When Ag<sub>3</sub>Li in Pm-3m, No. 221 is calculated with DFT (PBEsol) (remark: doubtful: the cell and its end members may not have kept one structure), the ΔE<sub>mix</sub> vs. Fm-3m Li and Fm-3m Ag is -132.9 meV/atom.